| Crystal | Space group | Functional | Computed minimum direct energy gap [eV] |
|---|---|---|---|
| Be3Zn4S5Se2 | R3m, rhombohedral | HSE | 3.867 |
| C16H4Br4N4 | P-1, triclinic | HSE06+D3 | 2.319 |